First-principles data

crystal & system & functional & remark & result \\
\hline
the reaction Al(iPr-amd)(CH3)2* → Al(iPr-amd)(CH3)* + CH3* on Al/Co-terminated CoAl(110) & iPr-amd: N,N'-diisopropylacetamidinate & optB88-vdW//rev-vdW-DF2 & this method puts whole depositions too far uphill & reaction energy (each species adsorbed separately) -0.76 eV \\
decomposition of surface-bound SiCl$_{3}$ to surface-bound SiCl$_{2}$ and chlorine adatom on Ru(0001) & - & harmonic transition-state theory on optB88-vdW//rev-vdW-DF2 & the same calculation in rev-vdW-DF2 missed its lab check on barriers & log10 of the forward rate constant in s⁻¹ (200 °C) 11.4; log10 of the forward rate constant in s⁻¹ (300 °C) 11.7; log10 of the forward rate constant in s⁻¹ (400 °C) 11.9; log10 of the backward rate constant in s⁻¹ (300 °C, per site at unit coverages) 4.9 \\
amorphous InGaZnO4 of low density (4.75 g/cm³) & O atom (bonded to 2 In and 1 Zn; 2.83 Å from the defect) at interstitial H (charge -1; as H on metal; nearest metals Ga at 1.6 Å, In at 2.9 Å, Zn at 2.9 Å, In at 3.1 Å and Zn at 3.1 Å) & HSE06 on r2SCAN geometries & such values missed their lab check; a learned potential made the glass; the structure isn't a minimum in HSE06; usually not the lowest form at this charge; includes a lasting rearrangement of the glass & quadrupole coupling C_Q of ¹⁷O 5.38 MHz \\
gaseous MgCp2(NH3) & - & PBE0-D3(BJ) & - & dipole moment 4.63 D; HOMO energy -5.69 eV; calculated HOMO-LUMO gap 4.90 eV; zero-point energy 537.7 kJ/mol; standard entropy at 298 K 473 J/(mol K); harmonic wavenumber of the strongest infrared band 782 cm-1 \\